Calculated properties

ωB97M-V/SMD//B3LYP-D4 with no outer waters predicts that aqueous-phase [Ni(C₁₀H₈N₂)(H₂O)₄]2+ (octahedral, triplet, ligand bound by 2 ring N; ligand, in any protonation state: 2,2′-bipyridine) has a Wiberg bond order from Ni to the ligand's ring N of 0.23 and a Wiberg bond order from Ni to water of 0.15.